Computed values

* BeWO4 (F-43m): r²SCAN net moment 0.00 μB/atom
* PdNbO4 (P2/c): r²SCAN (remark: the magnetic order is undecided) net moment 0.00 μB/atom